Mg2ScAg (space group P4/mmm, #123); SCAN (remark: doubtful: it includes the strain energy of another functional's geometry); energy relative to the composition-weighted average of MgSc and MgAg in their Pm-3m forms: 0.503 meV/atom